Relaxed structures from a DFT study of interstitial Ru in Ga3AlP4 (P-43m)

They can include metastable forms and reference structures, such as a clean host or a free molecule. Learned potentials proposed many of the starting structures, and made any amorphous part.

A periodic cell (Al6Ga18P24Ru, net moment 2 μB), relaxed in HSE06:
49
Lattice="-5.4595 -5.4595 5.4595 -5.4595 5.4595 5.4595 -5.4595 0 -10.9189" pbc="T T T"
P -6.822 1.372 -6.835
P -9.549 4.087 -6.825
Ga -8.266 -2.652 -5.538
Ga -8.188 2.726 -5.459
Al -5.474 0.019 -5.449
P -9.562 -4.108 -4.105
P -6.82 -1.347 -4.101
P -9.562 1.367 -4.095
P -12.276 4.099 -4.098
Ga -10.919 -2.741 -2.754
Ga -5.382 -2.649 -2.652
Ga -8.176 0.012 -2.744
Ga -2.705 0.017 -2.75
Ga -10.94 2.711 -2.73
Ga -5.459 2.726 -2.734
P -9.513 -1.403 -1.412
P -12.283 1.347 -1.361
P -6.823 1.368 -1.359
P -4.044 -1.315 -1.321
P -9.601 4.049 -1.315
Al -10.853 -0.071 -0.066
Ga -8.171 -2.743 -0.007
Al -5.469 0.017 0.014
Ga -8.186 2.711 0.022
P -9.546 -4.091 1.359
P -12.273 -1.373 1.354
P -6.827 -1.361 1.36
Ru -12.273 1.348 1.36
P -9.56 1.348 1.363
P -4.094 1.376 1.361
P -6.814 4.091 1.362
Ga -5.473 -2.739 2.706
Ga -8.2 -0.006 2.731
Ga -2.716 0.017 2.71
Ga -5.459 2.73 2.734
Ga -13.725 -0.091 2.804
P -4.143 -1.315 4.049
P -6.814 -4.094 4.094
P -9.558 -1.371 4.092
P -12.274 1.351 4.101
P -6.83 1.364 4.092
Ga -8.188 -2.729 5.449
Al -10.914 -0.007 5.452
Al -5.481 0.016 5.473
Ga -8.173 2.718 5.478
P -6.832 -1.368 6.82
P -9.555 1.357 6.821
Ga -8.193 -0.006 8.194
Al -10.908 -0.007 10.909

A periodic cell (Al6Ga18P24Ru, charge -1, net moment 1 μB), relaxed in HSE06:
49
Lattice="-5.4595 -5.4595 5.4595 -5.4595 5.4595 5.4595 -5.4595 0 -10.9189" pbc="T T T"
Ga -8.166 -0.007 -8.203
P -6.827 1.364 -6.815
Ga -8.184 -2.714 -5.462
Al -10.914 0.001 -5.462
Al -5.459 -0.001 -5.46
Ga -8.188 2.736 -5.464
P -12.277 -1.356 -4.093
P -6.822 -1.354 -4.088
P -4.071 1.342 -4.097
P -9.548 1.366 -4.106
P -9.594 -4.038 -4.041
Ga -10.901 2.763 -2.78
Ga -10.936 -2.694 -2.681
Ga -8.208 -0.005 -2.723
Ga -2.701 -0.01 -2.73
Ga -5.432 2.669 -2.694
P -6.814 -4.08 -1.359
P -4.086 -1.368 -1.375
P -12.241 1.419 -1.425
P -9.557 4.104 -1.374
P -9.579 -1.331 -1.325
P -6.83 1.334 -1.343
Ga -8.198 -2.719 -0.005
Al -16.296 0.013 -0.026
Ru -13.641 0.011 0.008
Al -10.995 0.015 0.025
Al -5.456 -0.027 -0.001
Ga -8.208 2.726 -0.012
P -4.082 1.337 1.338
P -6.827 4.083 1.34
P -12.232 -1.423 1.445
P -6.826 -1.369 1.372
P -9.571 1.363 1.359
Ga -5.456 -2.727 2.734
Ga -13.625 0.004 2.742
Ga -8.212 -0.009 2.723
Ga -10.916 2.733 2.722
Ga -5.484 2.671 2.688
P -4.14 4.038 4.009
P -6.799 -4.101 4.095
P -9.546 -1.376 4.112
P -4.09 -1.354 4.085
P -6.841 1.341 4.092
Ga -8.164 -2.735 5.463
Al -10.916 0.001 5.457
Ga -8.174 2.739 5.46
P -9.558 1.379 6.814
P -6.793 4.126 6.781
Ga -8.206 0.001 8.171

A periodic cell (Al6Ga18P24Ru, charge -2), relaxed in HSE06:
49
Lattice="-5.4595 -5.4595 5.4595 -5.4595 5.4595 5.4595 -5.4595 0 -10.9189" pbc="T T T"
Ga -8.164 -0.01 -8.19
P -9.541 -1.366 -6.822
P -6.839 1.379 -6.806
Ga -8.188 -2.783 -5.459
Al -10.905 -0.004 -5.451
Al -5.464 -0.004 -5.473
Ga -8.185 2.783 -5.46
P -6.829 -1.366 -4.104
P -12.289 -1.343 -4.08
P -4.075 1.338 -4.098
P -9.539 1.382 -4.113
P -9.632 -4.028 -4.03
Ga -10.904 2.768 -2.774
Ga -10.938 -2.686 -2.678
Ga -5.462 -2.727 -2.743
Ga -13.657 0.008 -2.693
Ga -8.209 -0.009 -2.739
Ga -2.698 -0.009 -2.734
Ga -5.442 2.675 -2.694
P -6.822 -4.09 -1.375
P -4.086 -1.371 -1.376
P -12.215 1.417 -1.435
P -9.542 4.117 -1.388
P -9.572 -1.326 -1.326
P -6.834 1.329 -1.342
Ga -8.198 -2.727 -0.014
Al -16.284 0.015 -0.014
Ru -13.643 -0.014 0.021
Al -11.007 0.011 0.013
Al -5.457 -0.027 -0.001
Ga -8.216 2.731 -0.019
P -1.339 -1.33 1.322
P -4.079 1.333 1.338
P -6.825 4.082 1.334
P -12.196 -1.425 1.44
P -6.828 -1.372 1.372
P -9.574 1.361 1.352
Ga -5.452 -2.726 2.738
Ga -13.636 0.01 2.677
Ga -8.215 -0.006 2.724
Ga -5.47 2.679 2.693
P -4.166 4.046 4.013
P -6.797 -4.103 4.1
P -9.543 -1.378 4.117
P -6.835 1.336 4.093
Ga -8.155 -2.73 5.471
Al -10.916 0.008 5.454
Ga -8.174 2.733 5.466
P -9.554 1.374 6.825

A periodic cell (Al6Ga18P24Ru, charge +4, net moment 2 μB), relaxed in HSE06 with forces of up to 0.10 eV/Å left:
49
Lattice="-5.4595 -5.4595 5.4595 -5.4595 5.4595 5.4595 -5.4595 0 -10.9189" pbc="T T T"
Ga -8.136 0.052 -8.221
P -6.793 1.387 -6.824
Ga -8.285 -2.544 -5.629
Ga -8.2 2.762 -5.502
Al -5.458 0.037 -5.442
P -9.432 -4.077 -4.128
P -12.254 -1.354 -4.095
P -6.821 -1.405 -4.099
P -9.54 1.387 -4.112
P -12.245 4.112 -4.085
Ga -10.888 -2.721 -2.752
Ga -8.182 0.031 -2.757
Ga -2.673 0.05 -2.762
Ga -10.912 2.719 -2.741
Ga -5.296 -2.544 -2.629
P -9.477 -1.401 -1.444
P -6.82 1.39 -1.402
P -3.981 -1.247 -1.276
P -12.319 1.371 -1.299
P -9.637 4.04 -1.289
Al -10.83 -0.102 -0.12
Ga -8.17 -2.722 -0.033
Al -16.317 -0.024 -0.023
Al -5.477 0.054 -0.003
Ga -8.176 2.727 -0.015
P -9.534 -4.075 1.35
P -6.836 -1.345 1.33
P -6.83 4.105 1.335
P -12.27 -1.298 1.351
Ru -12.29 1.373 1.371
P -9.644 1.376 1.367
P -4.082 1.388 1.356
Ga -10.87 -2.695 2.735
Ga -5.473 -2.732 2.68
Ga -8.216 -0.034 2.729
Ga -5.471 2.729 2.695
Ga -13.732 -0.163 2.845
P -4.188 -1.245 3.982
P -12.225 1.389 3.993
P -6.853 1.382 4.048
P -6.771 -4.083 4.111
P -9.524 -1.387 4.111
P -4.103 4.073 4.063
Al -10.878 -0.024 5.428
Ga -8.14 -2.734 5.458
Al -5.488 0.059 5.456
Ga -8.147 2.724 5.474
P -9.543 1.375 6.81
Ga -8.217 -0.039 8.179

A periodic cell (Al6Ga18P24Ru, charge +3, net moment 1 μB), relaxed in HSE06 with forces of up to 0.11 eV/Å left:
49
Lattice="-5.4595 -5.4595 5.4595 -5.4595 5.4595 5.4595 -5.4595 0 -10.9189" pbc="T T T"
P -6.795 1.383 -6.831
Ga -8.3 -2.55 -5.619
Ga -8.199 2.762 -5.506
Al -5.46 0.035 -5.445
P -9.44 -4.089 -4.111
P -6.819 -1.41 -4.106
P -12.257 -1.344 -4.099
P -9.54 1.385 -4.112
P -12.247 4.111 -4.086
Ga -10.897 -2.717 -2.759
Ga -8.178 0.028 -2.757
Ga -2.674 0.05 -2.747
Ga -10.918 2.722 -2.738
Ga -5.294 -2.558 -2.628
P -9.479 -1.403 -1.446
P -6.819 1.386 -1.397
P -3.992 -1.259 -1.284
P -12.307 1.372 -1.294
P -9.632 4.042 -1.292
Al -10.823 -0.106 -0.113
Ga -8.165 -2.725 -0.032
Al -16.327 -0.021 -0.017
Al -5.466 0.051 0.009
Ga -8.169 2.737 -0.008
P -9.533 -4.076 1.348
P -6.831 -1.349 1.327
P -9.633 1.374 1.349
P -6.823 4.119 1.336
P -12.271 -1.298 1.352
Ru -12.284 1.378 1.358
P -4.082 1.393 1.351
Ga -10.871 -2.696 2.74
Ga -5.483 -2.736 2.682
Ga -8.207 -0.029 2.725
Ga -2.696 0.048 2.692
Ga -5.466 2.735 2.692
Ga -13.733 -0.155 2.845
P -4.181 -1.257 3.988
P -12.238 1.373 3.992
P -6.846 1.385 4.044
P -6.771 -4.077 4.117
P -9.52 -1.375 4.1
P -4.105 4.083 4.066
Al -10.875 -0.021 5.428
Al -5.491 0.057 5.45
Ga -8.153 -2.727 5.465
Ga -8.14 2.726 5.474
P -9.543 1.377 6.808
Ga -8.214 -0.032 8.183

A periodic cell (Al6Ga18P24Ru, charge +2), relaxed in DD-RSH-CAM with forces of up to 0.11 eV/Å left:
49
Lattice="-5.4595 -5.4595 5.4595 -5.4595 5.4595 5.4595 -5.4595 0 -10.9189" pbc="T T T"
P -6.796 1.383 -6.817
Ga -8.317 -2.59 -5.61
Ga -8.191 2.769 -5.488
Al -5.467 0.011 -5.443
P -9.464 -4.093 -4.116
P -6.809 -1.434 -4.111
P -12.255 -1.342 -4.094
P -9.538 1.382 -4.107
P -12.237 4.117 -4.087
Ga -10.895 -2.734 -2.756
Ga -8.164 0.006 -2.768
Ga -2.675 0.055 -2.754
Ga -10.919 2.714 -2.726
Ga -5.297 -2.587 -2.616
P -9.484 -1.403 -1.44
P -6.817 1.384 -1.399
P -3.995 -1.253 -1.29
P -12.302 1.364 -1.3
P -9.619 4.048 -1.299
Al -10.815 -0.081 -0.119
Ga -8.164 -2.74 -0.038
Al -16.328 -0.006 -0.018
Al -5.467 0.051 0.004
Ga -8.18 2.723 -0.006
P -9.547 -4.081 1.34
P -12.26 -1.276 1.341
P -6.835 -1.342 1.322
Ru -12.261 1.373 1.342
P -4.087 1.393 1.349
P -6.821 4.119 1.326
P -9.621 1.367 1.352
Ga -10.885 -2.69 2.726
Ga -5.479 -2.723 2.68
Ga -8.212 -0.018 2.726
Ga -2.697 0.05 2.695
Ga -5.469 2.74 2.699
Ga -13.741 -0.117 2.835
P -4.174 -1.253 4
P -12.235 1.373 4.004
P -6.772 -4.076 4.109
P -9.53 -1.371 4.102
P -6.84 1.379 4.059
P -4.105 4.088 4.073
Al -10.884 -0.006 5.422
Ga -8.156 -2.722 5.462
Al -5.485 0.055 5.457
Ga -8.142 2.735 5.478
P -9.547 1.373 6.804
Ga -8.21 -0.018 8.19

A periodic cell (Al6Ga18P24Ru, charge +1, net moment 1 μB), relaxed in DD-RSH-CAM:
49
Lattice="-5.4595 -5.4595 5.4595 -5.4595 5.4595 5.4595 -5.4595 0 -10.9189" pbc="T T T"
Ga -8.169 0.041 -8.206
P -6.828 1.382 -6.792
Ga -8.346 -2.645 -5.545
Al -5.471 -0.002 -5.45
Ga -8.201 2.782 -5.459
Al -10.929 0.048 -5.442
P -9.612 -4.092 -4.105
P -6.802 -1.429 -4.112
P -9.541 1.385 -4.083
P -12.269 4.095 -4.076
Ga -8.154 -0.01 -2.764
Ga -2.69 0.049 -2.777
Ga -10.961 -2.722 -2.738
Ga -13.67 0.004 -2.704
Ga -10.926 2.716 -2.699
P -9.51 -1.397 -1.436
P -6.783 1.379 -1.421
P -4.002 -1.278 -1.322
P -12.295 1.363 -1.291
P -9.585 4.05 -1.3
Ga -8.156 -2.742 -0.065
Al -10.785 -0.042 -0.074
Al -5.452 0.038 -0.013
Al -0.025 -0.004 -0.012
Ga -8.112 2.73 -0.015
P -9.546 -4.075 1.318
P -6.809 -1.362 1.31
P -12.263 -1.274 1.34
Ru -12.266 1.369 1.346
P -9.487 1.365 1.333
P -4.086 1.385 1.347
P -6.782 4.138 1.325
Ga -10.88 -2.677 2.698
Ga -5.468 -2.727 2.684
Ga -8.144 -0.005 2.713
Ga -5.453 2.748 2.706
Ga -13.786 -0.065 2.784
Ga -10.728 2.817 2.783
P -4.163 -1.279 4.031
P -12.235 1.369 3.998
P -6.807 -4.073 4.083
P -9.511 -1.353 4.073
P -6.806 1.382 4.083
P -4.12 4.109 4.097
Al -10.878 0.01 5.398
Ga -8.168 -2.712 5.455
Ga -8.154 2.727 5.474
P -6.828 -1.323 6.828
P -9.547 1.366 6.806

A periodic cell (Al6Ga18P24Ru, net moment 2 μB), relaxed in DD-RSH-CAM:
49
Lattice="-5.4595 -5.4595 5.4595 -5.4595 5.4595 5.4595 -5.4595 0 -10.9189" pbc="T T T"
P -6.819 1.37 -6.832
P -9.552 4.09 -6.822
Ga -8.266 -2.653 -5.539
Ga -8.189 2.726 -5.458
Al -5.474 0.02 -5.449
P -9.565 -4.112 -4.108
P -6.817 -1.345 -4.104
P -9.565 1.364 -4.098
P -12.273 4.102 -4.102
Ga -10.919 -2.741 -2.755
Ga -2.705 0.017 -2.75
Ga -5.382 -2.65 -2.652
Ga -8.175 0.011 -2.745
Ga -10.94 2.711 -2.731
Ga -5.46 2.727 -2.733
P -9.515 -1.402 -1.409
P -12.281 1.345 -1.361
P -6.82 1.365 -1.356
P -4.045 -1.311 -1.316
P -9.606 4.051 -1.31
Al -10.854 -0.07 -0.066
Ga -8.17 -2.744 -0.007
Al -5.469 0.018 0.015
Ga -8.184 2.712 0.022
P -9.55 -4.093 1.356
P -12.271 -1.372 1.352
P -6.825 -1.358 1.357
Ru -12.272 1.347 1.358
P -9.56 1.346 1.361
P -4.096 1.374 1.359
P -6.811 4.094 1.36
Ga -5.473 -2.739 2.705
Ga -8.2 -0.006 2.731
Ga -2.716 0.017 2.71
Ga -5.459 2.729 2.735
Ga -13.725 -0.09 2.804
P -4.147 -1.311 4.05
P -6.812 -4.097 4.096
P -9.561 -1.368 4.095
P -12.27 1.347 4.104
P -6.827 1.361 4.095
Ga -8.188 -2.729 5.449
Al -10.914 -0.007 5.452
Al -5.482 0.016 5.473
Ga -8.174 2.717 5.479
P -6.83 -1.365 6.818
P -9.558 1.353 6.818
Ga -8.193 -0.006 8.194
Al -10.908 -0.006 10.909

A periodic cell (Al6Ga18P24Ru, charge -1, net moment 1 μB), relaxed in DD-RSH-CAM:
49
Lattice="-5.4595 -5.4595 5.4595 -5.4595 5.4595 5.4595 -5.4595 0 -10.9189" pbc="T T T"
Ga -8.165 -0.007 -8.203
P -6.822 1.359 -6.813
Ga -8.184 -2.712 -5.462
Al -5.458 0 -5.459
Ga -8.188 2.732 -5.464
P -12.272 -1.354 -4.097
P -6.819 -1.349 -4.09
P -4.073 1.34 -4.099
P -9.553 1.362 -4.108
P -9.594 -4.042 -4.045
Ga -10.903 2.762 -2.78
Ga -10.934 -2.694 -2.681
Ga -5.457 -2.726 -2.737
Ga -8.209 -0.005 -2.722
Ga -2.7 -0.01 -2.73
Ga -5.434 2.667 -2.694
P -6.811 -4.082 -1.355
P -4.088 -1.366 -1.372
P -12.24 1.415 -1.421
P -9.561 4.106 -1.37
P -9.583 -1.327 -1.321
P -6.828 1.33 -1.339
Ga -8.199 -2.719 -0.005
Al -16.296 0.014 -0.027
Ru -13.641 0.01 0.008
Al -10.996 0.016 0.026
Al -5.456 -0.028 -0.001
Ga -8.209 2.727 -0.012
P -4.084 1.333 1.334
P -6.823 4.085 1.337
P -12.232 -1.42 1.441
P -6.824 -1.366 1.369
P -9.574 1.361 1.356
Ga -5.456 -2.727 2.734
Ga -13.625 0.005 2.745
Ga -8.213 -0.009 2.723
Ga -5.481 2.67 2.688
P -4.14 4.041 4.014
P -6.796 -4.103 4.098
P -9.55 -1.375 4.114
P -4.093 -1.349 4.087
P -6.839 1.338 4.094
Ga -8.164 -2.734 5.463
Al -10.916 0 5.457
Al -5.455 0.001 5.456
Ga -8.174 2.739 5.46
P -9.561 1.377 6.81
P -6.79 4.13 6.777
Ga -8.206 0.002 8.169

A periodic cell (Al6Ga18P24Ru, charge -2), relaxed in DD-RSH-CAM:
49
Lattice="-5.4595 -5.4595 5.4595 -5.4595 5.4595 5.4595 -5.4595 0 -10.9189" pbc="T T T"
Ga -8.163 -0.01 -8.189
P -9.543 -1.364 -6.819
P -6.836 1.376 -6.802
Ga -8.188 -2.784 -5.459
Al -10.905 -0.003 -5.451
Al -5.464 -0.004 -5.472
Ga -8.185 2.784 -5.46
P -6.827 -1.363 -4.107
P -12.285 -1.339 -4.082
P -4.079 1.335 -4.1
P -9.542 1.379 -4.116
P -9.632 -4.033 -4.035
Ga -10.905 2.768 -2.774
Ga -10.937 -2.686 -2.679
Ga -5.463 -2.726 -2.742
Ga -13.657 0.009 -2.69
Ga -8.21 -0.009 -2.74
Ga -2.697 -0.01 -2.734
Ga -5.445 2.675 -2.695
P -4.087 -1.369 -1.373
P -12.214 1.413 -1.43
P -9.545 4.122 -1.386
P -9.576 -1.322 -1.322
P -6.833 1.325 -1.338
Ga -8.199 -2.727 -0.014
Al -16.284 0.016 -0.015
Ru -13.643 -0.013 0.02
Al -11.008 0.013 0.014
Al -5.457 -0.029 -0.001
Ga -8.217 2.733 -0.02
P -1.336 -1.326 1.318
P -4.08 1.329 1.334
P -9.577 1.36 1.35
P -6.821 4.083 1.331
P -12.197 -1.421 1.434
P -6.826 -1.37 1.369
Ga -5.451 -2.726 2.739
Ga -13.636 0.01 2.675
Ga -8.216 -0.006 2.724
Ga -5.467 2.679 2.694
P -4.166 4.05 4.019
P -6.795 -4.105 4.102
P -9.547 -1.376 4.12
P -6.832 1.333 4.094
P -12.279 1.366 4.087
Ga -8.154 -2.729 5.471
Al -10.915 0.009 5.454
Ga -8.172 2.732 5.466
P -9.556 1.37 6.823

A periodic cell (Al6Ga18P24Ru, charge +4, net moment 2 μB), relaxed in DD-RSH-CAM with forces of up to 0.10 eV/Å left:
49
Lattice="-5.4595 -5.4595 5.4595 -5.4595 5.4595 5.4595 -5.4595 0 -10.9189" pbc="T T T"
Ga -8.134 0.055 -8.219
P -6.787 1.388 -6.818
Ga -8.289 -2.536 -5.631
Ga -8.197 2.763 -5.497
Al -5.462 0.036 -5.437
P -9.423 -4.081 -4.128
P -12.249 -1.35 -4.094
P -6.817 -1.407 -4.103
P -9.545 1.385 -4.112
P -12.239 4.116 -4.084
Ga -10.882 -2.727 -2.756
Ga -8.177 0.029 -2.763
Ga -2.672 0.054 -2.76
Ga -10.916 2.716 -2.735
Ga -5.29 -2.537 -2.629
P -9.475 -1.402 -1.448
P -6.821 1.391 -1.399
P -3.979 -1.238 -1.268
P -12.317 1.363 -1.288
P -9.647 4.038 -1.278
Al -10.825 -0.11 -0.124
Ga -8.167 -2.728 -0.041
Al -16.308 -0.024 -0.015
Al -5.478 0.058 -0.006
Ga -8.18 2.724 -0.011
P -9.537 -4.075 1.346
P -12.268 -1.289 1.348
P -6.836 -1.342 1.322
P -6.83 4.111 1.331
Ru -12.285 1.369 1.366
P -9.653 1.369 1.362
P -4.087 1.388 1.355
Ga -10.875 -2.693 2.731
Ga -5.474 -2.731 2.676
Ga -8.219 -0.036 2.724
Ga -5.473 2.731 2.696
Ga -13.739 -0.171 2.851
P -4.197 -1.237 3.98
P -12.223 1.384 3.981
P -6.761 -4.088 4.118
P -9.529 -1.386 4.115
P -6.857 1.379 4.051
P -4.106 4.075 4.067
Al -10.884 -0.021 5.421
Ga -8.136 -2.733 5.456
Al -5.488 0.062 5.456
Ga -8.146 2.727 5.478
P -9.549 1.369 6.806
Ga -8.216 -0.039 8.18

A periodic cell (Al6Ga18P24Ru, charge +3, net moment 1 μB), relaxed in DD-RSH-CAM with forces of up to 0.12 eV/Å left:
49
Lattice="-5.4595 -5.4595 5.4595 -5.4595 5.4595 5.4595 -5.4595 0 -10.9189" pbc="T T T"
P -6.791 1.382 -6.825
Ga -8.307 -2.544 -5.626
Ga -8.199 2.763 -5.504
Al -5.463 0.033 -5.44
P -9.43 -4.092 -4.113
P -6.817 -1.417 -4.109
P -12.251 -1.34 -4.099
P -9.542 1.382 -4.114
P -12.24 4.116 -4.085
Ga -10.895 -2.724 -2.762
Ga -8.174 0.025 -2.761
Ga -2.671 0.054 -2.744
Ga -10.921 2.717 -2.735
Ga -5.288 -2.553 -2.623
P -9.476 -1.407 -1.45
P -6.818 1.383 -1.395
P -3.99 -1.249 -1.276
P -12.308 1.366 -1.285
P -9.642 4.039 -1.282
Al -10.817 -0.112 -0.119
Ga -8.163 -2.732 -0.034
Al -16.321 -0.02 -0.014
Al -5.467 0.054 0.01
Ga -8.17 2.734 -0.005
P -9.538 -4.078 1.347
P -12.267 -1.291 1.348
P -6.832 -1.345 1.32
P -9.642 1.369 1.346
P -4.086 1.393 1.349
P -6.823 4.125 1.331
Ru -12.28 1.374 1.353
Ga -10.873 -2.695 2.74
Ga -5.486 -2.735 2.679
Ga -8.209 -0.029 2.725
Ga -2.695 0.051 2.692
Ga -5.468 2.738 2.692
Ga -13.738 -0.164 2.852
P -4.192 -1.247 3.984
P -12.235 1.369 3.984
P -6.846 1.384 4.045
P -6.763 -4.079 4.124
P -9.523 -1.373 4.103
P -4.107 4.085 4.069
Al -10.878 -0.019 5.424
Ga -8.152 -2.726 5.466
Al -5.494 0.06 5.45
Ga -8.138 2.729 5.477
P -9.547 1.374 6.802
Ga -8.216 -0.031 8.182
